First-principles data

We ran PBEsol on the band of the bend of OH bonded to Si (mixed with the Si-O stretch of OH bonded to Si; motion of the slab's own bonds; the 2nd highest in wavenumber of 4 such; one mode per cell) at the reacting site before the step O-H* + SiMe2(NMe2)2 → O-SiMe(NMe2)2* + CH4 on OH-terminated amorphous SiO2 (4.1 OH nm⁻²) (simulation cell of 1.5 nm²) (remark: not checked against measurements; one small patch, and a learned potential made the glass; rough, from few k-points) and found that its infrared intensity per cell, sum of the two in-plane polarizations is 41 km/mol.